First-principles data

1. ordered Hf0.5Zr0.5O2 [#7], Al dopant on a Zr site paired with a W dopant on a Hf site, polar orthorhombic phase, Hf and Zr in alternate (001) planes, charge 0, spin 1/2, about C1 symmetry, nucleus: Hf with 7 O at 2.06 to 2.30 Å, 3.44 Å from the atom with the most spin: PBEsol on HSE06 geometries ∫(ρ↑ − ρ↓) dV over the atom's Voronoi cell 0.006 electrons
2. 4H-silicon carbide, B dopant on a C site paired with a vanadium dopant on a Si site, 4H polytype, charge -1, spin 1/2, on the quasi-cubic site of C and the quasi-cubic site of Si, about Cs symmetry, nucleus: V with 3 C at 1.97 to 1.98 Å and 1 B at 2.00 Å, part of the defect and with the most spin: HSE06 hybrid DFT (remark: a mean over unlike nuclei or directions; sensitive to the k-mesh) ∫(ρ↑ − ρ↓) dV over the atom's Voronoi cell 1.013 electrons, s contribution to the site's PAW-sphere spin magnetisation 0.009 electrons, integrated p spin density inside the atomic PAW sphere -0.001 electrons, integrated d spin density inside the atomic PAW sphere 0.986 electrons
3. zinc-blende SiGe [F-43m], Ga on Si's site next to a vacancy of Si, an ordered alloy, charge 0, spin 1/2, about C1 symmetry, nucleus: Ga with 4 Ge at 2.42 to 2.56 Å, part of the defect, 4.38 Å from the atom with the most spin: r2SCAN on HSE06 geometries ∫(ρ↑ − ρ↓) dV over the atom's Voronoi cell 0.003 electrons
4. monoclinic HfO2 [P21/c], C on O's site next to Lu on Hf's site, charge 0, spin 1/2, on the O site with 3 Hf at a mean 2.08 Å, about C1 symmetry, nucleus: Hf with 7 O at 2.04 to 2.24 Å, 3.14 Å from the atom with the most spin: PBEsol on HSE06 geometries ∫(ρ↑ − ρ↓) dV over the atom's Voronoi cell 0.012 electrons
5. Si (silicon), substitutional Al paired with substitutional Te, charge 0, spin 1/2, about C3v symmetry, nucleus: Si with 3 Si at 2.34 Å and 1 Te at 2.62 Å, with the most spin, mean of 3 alike: HSE06 hybrid DFT (remark: the cell is far too small for this state) ∫(ρ↑ − ρ↓) dV over the atom's Voronoi cell 0.084 electrons, s contribution to the site's PAW-sphere spin magnetisation 0.002 electrons, integrated p spin density inside the atomic PAW sphere 0.026 electrons, integrated d spin density inside the atomic PAW sphere 0.001 electrons
6. A-lanthanum oxide, Fe dopant on a La site, charge +1, spin 3, about Cs symmetry, nucleus: La with 7 O at 2.32 to 2.73 Å, 3.38 Å from the atom with the most spin, mean of 2 alike: PBEsol on HSE06 geometries (remark: not a gapped ground state in this method) ∫(ρ↑ − ρ↓) dV over the atom's Voronoi cell 0.006 electrons
7. zinc-blende GaP [F-43m], Sn on P's site, charge +1, spin 1, about C3v symmetry, nucleus: P with 4 Ga at 2.34 to 2.36 Å, 3.9 Å from the atom with the most spin, mean of 3 alike: PBEsol on HSE06 geometries (remark: the ground state is unsure) ∫(ρ↑ − ρ↓) dV over the atom's Voronoi cell 0.020 electrons
8. hafnon (hafnium silicate), Co dopant on a Hf site, charge -2, spin 3/2, about Cs symmetry, nucleus: Si with 4 O at 1.60 to 1.63 Å, 3.49 Å from the atom with the most spin: r2SCAN on HSE06 geometries ∫(ρ↑ − ρ↓) dV over the atom's Voronoi cell 0.003 electrons
9. zinc-blende GaAs [F-43m], Be on Ga's site next to a vacancy of As, charge +1, spin 1/2, about Cs symmetry, nucleus: Ga with 3 As at 2.45 to 2.46 Å, with the most spin: r2SCAN on HSE06 geometries (remark: this charge is never the stable one) ∫(ρ↑ − ρ↓) dV over the atom's Voronoi cell 0.399 electrons
10. monoclinic zirconia, Sc dopant on a Zr site paired with an Y dopant on a Zr site, charge -1, spin 1/2, about C1 symmetry, nucleus: Y with 7 O at 2.16 to 2.36 Å, part of the defect, 2.36 Å from the atom with the most spin: HSE06 hybrid DFT (remark: this charge is never the stable one) ∫(ρ↑ − ρ↓) dV over the atom's Voronoi cell -0.005 electrons, s contribution to the site's PAW-sphere spin magnetisation -0.001 electrons, integrated p spin density inside the atomic PAW sphere -0.003 electrons, integrated d spin density inside the atomic PAW sphere -0.007 electrons
11. ZnO (zinc oxide), Na dopant on a Zn site paired with a S dopant on an O site, charge 0, spin 1/2, about C3v symmetry, nucleus: O with 4 Zn at 1.96 to 1.98 Å, 3.21 Å from the atom with the most spin, mean of 3 alike: r2SCAN on HSE06 geometries (remark: this charge is never the stable one) ∫(ρ↑ − ρ↓) dV over the atom's Voronoi cell 0.047 electrons
12. alpha-alumina [#167], Mn dopant on an Al site, charge +1, spin 3/2, about C3 symmetry, nucleus: Al with 6 O at 1.85 to 1.96 Å, 3.28 Å from the atom with the most spin, mean of 3 alike: HSE06 hybrid DFT ∫(ρ↑ − ρ↓) dV over the atom's Voronoi cell 0.003 electrons, s contribution to the site's PAW-sphere spin magnetisation 0.001 electrons, integrated p spin density inside the atomic PAW sphere 0.001 electrons, integrated d spin density inside the atomic PAW sphere 0.001 electrons
13. Ge (germanium), Sb–vacancy pair, at the measured lattice, charge 0, spin 1/2, about Cs symmetry, nucleus: Ge with 4 Ge at 2.45 to 2.49 Å, 5.98 Å from the atom with the most spin, mean of 2 alike: HSE06 hybrid DFT ∫(ρ↑ − ρ↓) dV over the atom's Voronoi cell 0.019 electrons, s contribution to the site's PAW-sphere spin magnetisation 0.004 electrons, integrated p spin density inside the atomic PAW sphere 0.009 electrons
14. C (carbon) [#227], substitutional Li, charge +1, spin 1, about C3v symmetry, nucleus: C with 3 C at 1.47 to 1.52 Å and 1 Li at 1.73 Å, with the most spin, mean of 3 alike: r2SCAN on HSE06 geometries (remark: may be spin-contaminated) ∫(ρ↑ − ρ↓) dV over the atom's Voronoi cell 0.490 electrons
15. zircon (ZrSiO4), F dopant on an O site paired with a Si vacancy, charge 0, spin 1/2, about Cs symmetry, nucleus: Si with 4 O at 1.62 to 1.63 Å, 3.38 Å from the atom with the most spin: HSE06 hybrid DFT ∫(ρ↑ − ρ↓) dV over the atom's Voronoi cell 0.000 electrons
16. tetragonal strontium titanate, Pt dopant on a Ti site, charge +1, spin 1/2, about C1 symmetry, nucleus: Ti with 6 O at 1.84 to 2.07 Å, 3.98 Å from the atom with the most spin: DD-PBE0 on HSE06 geometries (remark: some of the distortion may be the host's own) ∫(ρ↑ − ρ↓) dV over the atom's Voronoi cell -0.004 electrons
17. cubic Y2O3 [Ia-3], F on O's site next to a vacancy of Y, charge -1, spin 1/2, on the Y site with 6 O at a mean 2.28 Å, about C1 symmetry, nucleus: Y with 6 O at 2.11 to 2.40 Å, 2.4 Å from the atom with the most spin: HSE06 hybrid DFT (remark: this charge is never the stable one) ∫(ρ↑ − ρ↓) dV over the atom's Voronoi cell -0.005 electrons, s contribution to the site's PAW-sphere spin magnetisation -0.001 electrons, integrated p spin density inside the atomic PAW sphere -0.002 electrons, integrated d spin density inside the atomic PAW sphere -0.006 electrons, f component of the site's PAW-sphere spin magnetisation 0.001 electrons
18. GaN (gallium nitride), Be dopant on a Ga site paired with a Ca dopant on a Ga site, charge -1, spin 1/2, about C1 symmetry, nucleus: Ga with 4 N at 1.94 to 1.96 Å, 4.46 Å from the atom with the most spin: HSE06 hybrid DFT ∫(ρ↑ − ρ↓) dV over the atom's Voronoi cell 0.010 electrons, s contribution to the site's PAW-sphere spin magnetisation 0.002 electrons, integrated p spin density inside the atomic PAW sphere 0.009 electrons, integrated d spin density inside the atomic PAW sphere 0.002 electrons
19. quartz (silica) [#154], Hf dopant on a Si site paired with an O self-interstitial, charge +2, spin 1, about C1 symmetry, nucleus: Si with 4 O at 1.56 to 1.90 Å, 2.73 Å from the atom with the most spin: r2SCAN on HSE06 geometries ∫(ρ↑ − ρ↓) dV over the atom's Voronoi cell 0.023 electrons
20. InGaZnO4 (IGZO) [#10], Li dopant on a Zn site paired with a Mg dopant on a Zn site, Ga and Zn ordered in rows, charge 0, spin 1/2, about C1 symmetry, nucleus: Ga with 5 O at 1.87 to 2.11 Å, 1.91 Å from the atom with the most spin: r2SCAN on HSE06 geometries ∫(ρ↑ − ρ↓) dV over the atom's Voronoi cell -0.011 electrons
21. AlN (aluminum nitride), Si dopant on an Al site paired with a Ti dopant on an Al site, charge -1, spin 3/2, about C1 symmetry, nucleus: Si with 4 N at 1.68 to 1.79 Å, part of the defect, 3.21 Å from the atom with the most spin: PBEsol on HSE06 geometries ∫(ρ↑ − ρ↓) dV over the atom's Voronoi cell 0.040 electrons
22. Si2N2O [Cmc21], B on Si's site next to N on O's site, charge +1, spin 1/2, about C1 symmetry, nucleus: Si with 1 O at 1.60 Å and 3 N at 1.69 to 1.83 Å, 2.74 Å from the atom with the most spin: r2SCAN on HSE06 geometries ∫(ρ↑ − ρ↓) dV over the atom's Voronoi cell 0.015 electrons
23. InP (indium phosphide), O dopant on a P site paired with a S dopant on a P site, charge +1, spin 1/2, about Cs symmetry, nucleus: In with 1 O at 2.31 Å and 3 P at 2.56 to 2.58 Å, 3.73 Å from the atom with the most spin: PBEsol on HSE06 geometries (remark: this charge is never the stable one) ∫(ρ↑ − ρ↓) dV over the atom's Voronoi cell 0.052 electrons